triclinic C16H40As2N2Se6 (P-1, #2)
functional: r2SCAN+rVV10
electron DOS mass m_de: 4.4 mₑ
effective conduction band density of states (300 K): 2.3e+20 cm^-3
energy of the next conduction band above the lowest one: 0.11 eV
m_h: 42 mₑ
valence-band density-of-states effective mass: 12 mₑ
valence-band effective DOS at 300 K: 1e+21 cm^-3

RbMgFe2Br8 (P1)
functional: r2SCAN+U+rVV10
electron DOS mass m_de: 8.1 mₑ
effective conduction band density of states (300 K): 5.8e+20 cm^-3
energy of the next same-spin conduction band above the lowest conduction band: 0.01 eV
separation between the spin-up and spin-down conduction band minima: 2.05 eV
m_h: 7.4 mₑ
valence-band density-of-states effective mass: 4.5 mₑ

monoclinic LiAgPuS3 (lithium silver plutonium sulfide) (P2_1/m, #11)
functional: r²SCAN
electron DOS mass m_de: 11 mₑ
effective conduction band density of states (300 K): 9.6e+20 cm^-3
energy of the next same-spin conduction band above the lowest conduction band: 0.00 eV
m_h: 2.2 mₑ
valence-band density-of-states effective mass: 2.9 mₑ
valence-band effective DOS at 300 K: 1.2e+20 cm^-3

triclinic Ni2V3W(PO4)6 (P1, #1)
functional: r2SCAN+U
electron DOS mass m_de: 14 mₑ
effective conduction band density of states (300 K): 1.3e+21 cm^-3
energy of the next same-spin conduction band above the lowest conduction band: 0.00 eV
separation between the spin-up and spin-down conduction band minima: 0.11 eV
m_h: 19 mₑ
valence-band density-of-states effective mass: 8.1 mₑ

rhombohedral CsAuCl2 (cesium gold chloride) (R-3m, #166)
functional: r2SCAN+rVV10
electron DOS mass m_de: 0.86 mₑ
effective conduction band density of states (300 K): 2e+19 cm^-3
energy of the next conduction band above the lowest one: 2.65 eV
m_h: 3.2 mₑ
valence-band density-of-states effective mass: 6.5 mₑ
valence-band effective DOS at 300 K: 4.2e+20 cm^-3

monoclinic AgFe(SeO4)2 (C2/m, #12)
functional: r2SCAN+U
electron DOS mass m_de: 12 mₑ
effective conduction band density of states (300 K): 9.9e+20 cm^-3
energy of the next same-spin conduction band above the lowest conduction band: 0.12 eV
m_h: 7.7 mₑ
valence-band density-of-states effective mass: 11 mₑ
valence-band effective DOS at 300 K: 8.9e+20 cm^-3

MnSiN2 (Pna21)
functional: r²SCAN
electron DOS mass m_de: 5.5 mₑ
effective conduction band density of states (300 K): 3.2e+20 cm^-3
energy of the next same-spin conduction band above the lowest conduction band: 0.02 eV
m_h: 1.3 mₑ
valence-band density-of-states effective mass: 2.5 mₑ
valence-band effective DOS at 300 K: 1e+20 cm^-3

CaTmCuSe3 (Cmcm)
functional: r²SCAN
electron DOS mass m_de: 0.84 mₑ
effective conduction band density of states (300 K): 1.9e+19 cm^-3
energy of the next conduction band above the lowest one: 0.35 eV
m_h: 0.91 mₑ
valence-band density-of-states effective mass: 1.2 mₑ
valence-band effective DOS at 300 K: 3.5e+19 cm^-3

Rb2AgAlH6 (I4/mmm)
functional: r²SCAN
electron DOS mass m_de: 3.0 mₑ
effective conduction band density of states (300 K): 1.3e+20 cm^-3
energy of the next conduction band above the lowest one: 2.18 eV
m_h: 0.49 mₑ
valence-band density-of-states effective mass: 0.87 mₑ
valence-band effective DOS at 300 K: 2e+19 cm^-3

monoclinic C20H14Cl2 (P2_1/c, #14)
functional: r2SCAN+rVV10
electron DOS mass m_de: 4.4 mₑ
effective conduction band density of states (300 K): 2.3e+20 cm^-3
energy of the next conduction band above the lowest one: 0.03 eV
m_h: 2.3 mₑ
valence-band density-of-states effective mass: 2.7 mₑ
valence-band effective DOS at 300 K: 1.1e+20 cm^-3

orthorhombic thallium calcium bromide (Cmcm, #63)
functional: r2SCAN+rVV10
electron DOS mass m_de: 0.50 mₑ
effective conduction band density of states (300 K): 8.8e+18 cm^-3
energy of the next conduction band above the lowest one: 0.73 eV
m_h: 2.5 mₑ
valence-band density-of-states effective mass: 2.3 mₑ
valence-band effective DOS at 300 K: 8.6e+19 cm^-3

tetragonal cobalt thiogallate (I-42m, #121)
functional: r²SCAN
electron DOS mass m_de: 4.1 mₑ
effective conduction band density of states (300 K): 2.1e+20 cm^-3
energy of the next same-spin conduction band above the lowest conduction band: 0.00 eV
m_h: 3.7 mₑ
valence-band density-of-states effective mass: 5.9 mₑ
valence-band effective DOS at 300 K: 3.6e+20 cm^-3